Calculated properties

ordered Cs2Si2Te1.5Se3.5 (Cc) | HSE06 | theoretical band gap 2.9 eV
ordered Ba0.125Sr0.875AcGaTiO6 (F-43m), spin-unpolarized | PBE0 | volume 12 Å³ per atom
Pa2Fe3Co (R-3m) | r2SCAN | width of the hyperbolic range of photon energy 0.00 eV | chroma C* 1 | lightness L* 82 | redness a* 1 | yellowness b* 1 | least plasma energy over polarisations 2.14 eV
Ra4Ba4PtHf7O24 (P-43m) | r²SCAN+rVV10 | shear modulus 111 GPa | Young's modulus 274 GPa
calcite-type FeBO3 (R-3c), temperature: 300, grain: 20 | r²SCAN+U | share of the heat-carrying phonons' scattering that is by four-phonon collisions at 300 K by the Boltzmann equation in r2SCAN+U 3.7 % | free path beyond which half of the heat is carried at 300 K by the Boltzmann equation in r2SCAN+U 36.5 nm
Al3CrZr24N32 (I4/mmm) | r²SCAN, from the optical spectrum | plasma energy of the free electrons 4.94 eV
Ca2MgC3P2 (P-3m1) | r2SCAN | density 2.34 g/cm³ | energy above competing phases 50 meV/atom | cohesive energy 5.17 eV/atom | states at Fermi level 0.21 per eV per atom
Pb12Bi2Se15 (I4/m), (110) facet | r²SCAN+rVV10 | surface energy 0.4 J/m²
CsMoBr4 (R3m) | r2SCAN | bulk modulus 10 GPa
SnSe (P63mc) | HSE06 | theoretical least direct gap 2.60 eV | density 4.11 g/cm³ | energy above competing phases 94 meV/atom [experiment: SnSe (Pnma): smallest direct gap = 1.3 eV (bulk); SnSe (orthorhombic, Pnma): density = 6.18 g/cm³]
AgIr3O8 (C2/m) | r²SCAN with the coupling to phonons | Sommerfeld coefficient γ in r2SCAN 13.86 mJ/(mol K²)
Li6VSe4Br3 (R3) | r2SCAN | volume 24 Å³ per atom